Q: What does DFT-r2SCAN give for the (010) surface of GaTa (space group Cmcm) (remark: on (010), C next to Ga, O to Ga and Ta)?
A: The dissociative chemisorption energy of CO2 with fragments on neighbouring sites at the r²SCAN level is -0.57 eV.

Task: estimate the DFT-r2SCAN result for the (111) surface of Co7Mn (space group Fm-3m) (remark: on the MnCo3 side of (111), C next to Co, O to Co and Mn).
Answer: dissociative chemisorption energy of CO2 with fragments on neighbouring sites at the r²SCAN level -1.31 eV

Task: estimate the DFT-r2SCAN result for the (100) surface of As12Rh4Sr (space group Im-3) (remark: on the SrAs4 side of (100), C next to Sr, O to As and Sr).
Answer: dissociative chemisorption energy of CO2 with fragments on neighbouring sites at the r²SCAN level 0.62 eV

Task: estimate the DFT-r2SCAN result for the (10-14) surface of BaInSn (space group P63/mmc) (remark: on (10−14), C next to Ba, O to Ba and In).
Answer: dissociative chemisorption energy of CO2 with fragments on neighbouring sites at the r²SCAN level -0.65 eV

Q: What does DFT-r2SCAN give for the (100) surface of chalcopyrite CdGeAs2 (space group I-42d) (remark: on (100), C next to Cd, O to Cd and Ge)?
A: The dissociative chemisorption energy of CO2 with fragments on neighbouring sites at the r²SCAN level is 0.30 eV.